Computed values

According to DFT-PBEsol, the (11-20) face of InSn3 in P-6m2 (8.2 Å thick film) has a N(E) within ~0.2 eV of EF of 0.456 states/eV per atom.
At the OFR2 level, Pd3In in P63/mmc shows a N(E) within ~0.2 eV of EF of 0.811 states/eV per atom.
According to DFT-PBEsol, the (11-20) face of YSc2N in R-3m (6.5 Å thick film) has a N(E) within ~0.2 eV of EF of 1.211 states/eV per atom.
At the DFT-PBEsol level, the (0001) face of Ta2MoCo9 in P-3m1 (18.6 Å thick film) shows a N(E) within ~0.2 eV of EF of 1.160 states/eV per atom.